DFT results

Task: estimate the r2SCAN meta-GGA result for Be2HgZn2Se5 in R3m (ε_[11-20] = -0.75%, uniaxial).
Answer: mean strain normal to the load axis 0.209 %

Task: estimate the HSE06+D3 result for 4H-SnS2 in P6_3mc (ε_[11-20] = +2%, uniaxial).
Answer: mean strain normal to the load axis -0.535 %

Q: What does r²SCAN+rVV10 give for H2Ca2O3 in P-3m1 (+1.6% uniaxial strain along [11-20])?
A: The mean strain normal to the load axis is -0.337 %.

Q: What does r2SCAN meta-GGA give for Ti3Pt2NiSi3 in P3m1 (+1% uniaxial strain along [11-20])?
A: The mean strain normal to the load axis is -0.282 %.

Q: What does DFT (PBEsol) give for BaSrCo4O8 in P-3 (+3% uniaxial strain along [0001])?
A: The mean strain normal to the load axis is -0.904 %.

Q: What does HSE06+D3 give for LaFCl2 in R3m (ε_[1-100] = +1%, uniaxial)?
A: The mean strain normal to the load axis is -0.358 %.

Task: estimate the HSE06 hybrid DFT result for MgIn2HfO6 in R-3 (ε_[1-100] = -0.5%, uniaxial).
Answer: mean strain normal to the load axis 0.146 %

Task: estimate the r2SCAN meta-GGA result for PdNiInSn in P4mm (ε_[001] = -1.2%, uniaxial).
Answer: mean strain normal to the load axis 0.486 %

Task: estimate the r2SCAN meta-GGA result for SrFeCr2O8 in P-3m1 (-2% uniaxial strain along [11-20]).
Answer: mean strain normal to the load axis 0.737 %

Q: What does r2SCAN meta-GGA give for Mo3InO9 in P6mm (ε_[0001] = +3.6%, uniaxial)?
A: The mean strain normal to the load axis is -0.452 %.

Task: estimate the r²SCAN+D3(BJ) result for TaS2 in R-3m (ε_[0001] = -1%, uniaxial).
Answer: mean strain normal to the load axis 0.055 %

Q: What does r2SCAN meta-GGA give for Zr2NbSi2 in P4/mbm (-3.6% uniaxial strain along [110])?
A: The mean strain normal to the load axis is 1.025 %.